First-principles data

compound & space group & system & method & highest spin moment of any atom [μ_B] & uniaxial stress (+ tensile, − compressive) [GPa] \\
\hline
Mn4FeRu3Ni4Ga4 & P-43m & ε = +1.5% along [111], all other strain components zero & r²SCAN & 3.470 & 4.982 \\